Calculated properties

| crystal | space group | case | theory | theoretical widest gap near the Fermi level [eV] | theoretical gap between filled and empty levels [eV] |
|---|---|---|---|---|---|
| BeZn$_3$Se$_4$ | P$\bar{4}$3m | P$_{Se}$, 1 in 16 | hybrid DFT (HSE06) | 2.855 | 0.000 |